{"compound": "Sn2FeY6", "space_group": "P-62m", "system": "(10-10) face, film thickness 20.9 Å", "method": "vdW-DF2", "mean density of states in a window of roughly ±0.2 eV centred on EF [states/eV per atom]": 0.945, "spin polarization P close to the Fermi level [%]": -2.01, "largest on-site spin moment [μB]": 1.606}
{"compound": "hcp gold", "space_group": "P63/mmc", "method": "mBEEF", "mean density of states in a window of roughly ±0.2 eV centred on EF [states/eV per atom]": 0.295, "mean Fermi speed [10⁵ m/s]": 12.87}
{"compound": "Hf4AuS8", "space_group": "F-43m", "system": "(001) surface, 5.2 Å film", "method": "DFT-PBEsol", "mean density of states in a window of roughly ±0.2 eV centred on EF [states/eV per atom]": 0.498}
{"compound": "TaNb2Al", "space_group": "P4/mmm", "system": "(110) surface, 9.5 Å film", "method": "DFT-r2SCAN", "mean density of states in a window of roughly ±0.2 eV centred on EF [states/eV per atom]": 0.863}
{"compound": "CaLaInGa", "space_group": "F-43m", "system": "(110) surface, 10.7 Å film", "method": "DFT-r2SCAN", "remark": "doubtful", "mean density of states in a window of roughly ±0.2 eV centred on EF [states/eV per atom]": 0.640}
{"compound": "Sr3Al2Ge2", "space_group": "Immm", "system": "(010) surface, 7.2 Å film", "method": "r2SCAN+rVV10", "mean density of states in a window of roughly ±0.2 eV centred on EF [states/eV per atom]": 0.569}
{"compound": "Ba6O5F", "space_group": "C2/m", "system": "(010) face, film thickness 11.6 Å", "method": "DFT-HSE06", "mean density of states in a window of roughly ±0.2 eV centred on EF [states/eV per atom]": 0.228}
{"compound": "VMo", "space_group": "Fd-3m", "method": "r2SCAN+D3(BJ)-ATM", "mean density of states in a window of roughly ±0.2 eV centred on EF [states/eV per atom]": 0.825, "mean Fermi speed [10⁵ m/s]": 5.410}